First-principles data

- Ca3Lu2Hf3O12 (space group P1, #1): r²SCAN E_f -3.67 eV/atom
- KAs2Te (space group C2/m, #12): r2SCAN+rVV10 E_f -0.48 eV/atom
- CsAuHg (space group I-42m): r²SCAN E_f -0.23 eV/atom
- Ca2Y2S5 (space group Amm2, #38): r2SCAN+rVV10 E_f -2.40 eV/atom
- Cu2CoI4 (space group I-42m, #121): r2SCAN+U+rVV10 E_f -0.22 eV/atom
- Na2CuNiO4 (space group C2/m, #12): r2SCAN+U E_f -1.27 eV/atom
- Ag2InTaS4 (space group I-42m): r2SCAN+rVV10 E_f -0.55 eV/atom
- TcO(SeO3)·H2O (space group P2_1, #4): r²SCAN E_f -1.08 eV/atom